First-principles data

Calculations on fluorine solute at the Σ5 (310)[001] coincidence-site-lattice symmetric tilt boundary in bcc tungsten (W-site substitution, d = 1.2 Å from the GB plane, GB area per solute 0.79 nm²) with r2SCAN meta-GGA (remark: this method missed its lab check) yield a segregation energy ΔE$_{seg}$ from a bulk W substitutional site (negative if bound) of -2.05 eV.